formula, space group, case, functional, remark, result
α-cristobalite SiO2(101) with 4.9 single silanols per nm², -, "N atom (in a molecule with no bond to the surface; bonded to 3 H; accepting an H bond from O, donating an H bond to O) of intact adsorbed NH3, coverage 0.61 per nm²", r2SCAN ΔSCF on r2SCAN+rVV10 geometries, not checked against measurements, N 1s CLS relative to N coordinated to 3 H in an isolated NH₃ molecule 0.32 eV; initial-state N 1s chemical shift referenced to N bonded to 3 H atoms in the free NH₃ molecule 1.41 eV; core-hole screening part of the N 1s CLS relative to N coordinated to 3 H in an isolated NH₃ molecule -1.09 eV
wurtzite GaN, No. 186, "Y_{Ga} center, charge 0, atom: N with 4 Ga at 1.98 to 1.99 Å and 1 Y at 3.09 Å, 3.1 Å from the defect", PBEsol ΔSCF on r2SCAN geometries, such values missed their lab check, N 1s BE shift vs. pristine crystal 0.13 eV
"Si₃N₄ (amorphous, 4.3 NH₂ + 4.3 NH per nm²)", -, "N atom (bonded to 2 C and Ti, and to Si of the surface) of intact adsorbed Ti(NMe2)4, coverage = 0.86/nm2", r2SCAN ΔSCF on r2SCAN+rVV10 geometries, "not checked against measurements; one small patch, and a learned potential made the glass; the surface is metastable, as it has a lower form; partly dissociated, with a bond stretched by over 18%; a bond of the surface opens", ΔE_B(N 1s) relative to N bound to 2 C and Ti in TDMAT vapor 0.58 eV; initial-state part of the N 1s shift (relative to N bonded to 2 C and Ti in gaseous Ti(NMe2)4) 1.41 eV; final-state (screening) part of the N 1s shift (relative to N bonded to 2 C and Ti in gaseous Ti(NMe2)4) -0.83 eV
amorphous Al2O3 with 7.2 OH per nm², -, "N atom (bonded to 2 H and C, and to Al of the surface) of intact adsorbed tBuNH2, coverage 0.90 per nm²", r2SCAN ΔSCF on r2SCAN+rVV10 geometries, "not checked against measurements; one small patch, and a learned potential made the glass; the surface is metastable, as it has a lower form", core-level N 1s binding-energy shift (relative to N bonded to 2 H and C in gaseous tBuNH2) 1.15 eV; initial-state part of the N 1s shift (relative to N bonded to 2 H and C in gaseous tBuNH2) 2.27 eV; final-state (screening) part of the N 1s shift (relative to N bonded to 2 H and C in gaseous tBuNH2) -1.12 eV
"Si(100)-(2×1):H,OH with one of each on every dimer and all OH along the same edge of the row", -, "N atom (bonded to 2 C and Ta; N-C 1.45 to 1.46 Å, N-Ta 1.98 Å) of intact adsorbed Ta(NMe2)5, coverage = 0.85/nm2", PBEsol ΔSCF on r2SCAN+rVV10 geometries, not checked against measurements, "core-level N 1s binding-energy shift (relative to N bonded to 2 C and Ta in gaseous Ta(NMe2)5, 1.45, 1.45 and 1.98 Å from its heavy neighbours) -0.65 eV"
"hydroxylated monoclinic HfO2(-111), with 2.3 terminal OH and 2.3 bridging OH per nm²", -, "N atom (bonded to 2 H and C, and to Hf of the surface; donating an H bond to O) of intact adsorbed BuNH2, coverage 0.76 per nm²", HSE06 ΔSCF on r2SCAN+rVV10 geometries, not checked against measurements, core-level N 1s binding-energy shift (relative to N bonded to 2 H and C in gaseous BuNH2) -0.18 eV
wurtzite AlN, No. 186, "Y_{Al} center, charge 0, atom: N with 4 Al at 1.92 to 1.95 Å and 1 Y at 2.92 Å, 2.9 Å from the defect", PBEsol ΔSCF on r2SCAN geometries, such values missed their lab check, N 1s BE shift vs. pristine crystal 0.29 eV
SiO₂/Si₃N₄ interface, -, N atom (bonded to 4 Si at 1.76 to 1.98 Å; 1.9 Å from the defect's centre; 3.5 Å into the amorphous Si3N4 from the interface) at a Si dangling bond (backed by two N and one O) (charge +1; 1.9 Å into the amorphous Si3N4 from the interface) in a stack, PBEsol ΔSCF on HSE06 geometries, atoms' shifts narrowly missed their lab check; one small model of the interface, N 1s core-level shift (CLS) referenced to the same atom in the defect-free cell 1.69 eV; initial-state contribution to the N 1s core-level shift relative to the same atom without the defect 2.03 eV; final-state relaxation contribution to the N 1s BE shift vs. the same atom with no defect -0.34 eV
Ru(0001) fully covered with fcc-site H, -, "N atom (bonded to H, 2 C and Hf) of intact adsorbed Hf(NMe2)4, coverage = 0.99/nm2", PBEsol ΔSCF on r2SCAN+rVV10 geometries, "not checked against measurements; partly dissociated, with a bond stretched by over 18%; a bond of the surface opens", "N 1s core-level shift (CLS) referenced to N with 2 C and one Hf as neighbors in the free Hf(NMe2)4 molecule, with the adsorbate-free substrate's work function added 1.21 eV"
"CoSi₂(111) (bare, Si-Co-Si termination)", -, "N atom (bonded to 3 Si of the surface) of adsorbed atomic N, coverage = 0.91/nm2", PBEsol ΔSCF on r2SCAN+rVV10 geometries, not checked against measurements; a bond of the surface opens, "ΔE_B(N 1s) relative to N bound to 3 H in NH₃(g), with the adsorbate-free work function φ added to the Fermi-referenced E_B -3.50 eV"
"TiN(111), with a full layer of O in the places of the next N, and H on one O in three", -, "N atom (bonded to O, and to 3 Ti of the surface) of intact adsorbed NO, coverage 1.08 per nm²", PBEsol ΔSCF on r2SCAN+rVV10 geometries, not checked against measurements; an idealized termination; a bond of the surface opens, "ΔE_B(N 1s) relative to N bound to 3 H in NH₃(g), with the adsorbate-free work function φ added to the Fermi-referenced E_B -4.19 eV"
clean NiSi(010) slab (Miller indices referred to the Pnma cell with b shortest), -, "N atom (bonded to 2 Si and 2 Ni of the surface) of reacted NO (split into N (on Ni and Si) and O (on Si)), coverage = 0.89/nm2", PBEsol ΔSCF on r2SCAN+rVV10 geometries, "not checked against measurements; the thin slab distorts; the surface is metastable, as it has a lower form; other products may be lower", "ΔE_B(N 1s) relative to N bound to 3 H in NH₃(g), with the adsorbate-free work function φ added to the Fermi-referenced E_B -3.94 eV"